First-principles data

1. BiAl₂Rb₂AsH₂ [Pc], 2/2 superlattice: GGA-PBEsol formation energy from the elements -0.34 eV atom⁻¹
2. TaPtSe4 [P-3m1], 1 + 1 superlattice: rev-vdW-DF2 formation energy from the elements -0.55 eV atom⁻¹
3. CrCoSi [P63/mmc]: LAK (remark: doubtful: it includes the strain energy of another functional's geometry) formation energy from the elements -0.02 eV atom⁻¹
4. NiCo₃ [C2/m]: PET-OMat-S (machine-learned potential) formation energy from the elements 0.01 eV atom⁻¹
5. AlNiMg₂ [P6₃/mmc]: HSE formation energy from the elements -0.25 eV atom⁻¹
6. GaHg₃Sr₂Ba₂ [Pmm2], 1/1 superlattice: r2SCAN+D3(BJ)-ATM formation energy from the elements -0.51 eV atom⁻¹
7. V₂KCsN₄ [F-43m]: HSE (remark: doubtful: two programs disagree under PBEsol) formation energy from the elements -0.83 eV atom⁻¹
8. PtNiSrGe [P2/m], 1/1 superlattice: SOGGA (remark: doubtful: it includes the strain energy of another functional's geometry) formation energy from the elements -0.54 eV atom⁻¹
9. Ru₂Pt₅Pd₅ [Pmma], 2/2 superlattice: r²SCAN formation energy from the elements 0.06 eV atom⁻¹
10. LaBaNO [R3m]: GGA-PBEsol formation energy from the elements -1.99 eV atom⁻¹
11. GaTaNb [P6₃/mmc]: r²SCAN formation energy from the elements -0.22 eV atom⁻¹
12. LuLaBaO₂ [P4/mmm], 1/1 superlattice: BLYP (remark: doubtful: it includes the strain energy of another functional's geometry) formation energy from the elements -2.34 eV atom⁻¹